According to r²SCAN+SOC, electron transport in barium yttrium indium sulfide (Ba3YInS6) (space group R-3c, #167) has a thermoelectric power at 900 K and a carrier density of 1e+18 cm⁻³ of -725 μV K⁻¹, a thermoelectric power at 900 K and a carrier density of 1e+19 cm⁻³ of -527 μV K⁻¹, a thermoelectric power at 900 K and a carrier density of 1e+20 cm⁻³ of -333 μV K⁻¹ and a thermoelectric power at 900 K and a carrier density of 1e+21 cm⁻³ of -154 μV K⁻¹.
According to r²SCAN+SOC, electron transport in stannite Cu2CdGeSe4 (space group I-42m, #121) (remark: The undoped crystal's own electrons and holes change the coefficient by 10 μV/K or more up to 10¹⁸ per cm³ at 600 K and up to 10¹⁹ at 900 K, and the second set's often at heavier doping and lower temperature too. Those values hang on the gap, and on giving electrons and holes the same relaxation time. r2SCAN usually makes a gap too narrow. HSE06 gives these bands a gap of 0.82 eV) has a thermoelectric power at 900 K and a carrier density of 1e+18 cm⁻³ of -81 μV K⁻¹, a thermoelectric power at 900 K and a carrier density of 1e+19 cm⁻³ of -113 μV K⁻¹ and a thermoelectric power at 900 K and a carrier density of 1e+20 cm⁻³ of -117 μV K⁻¹.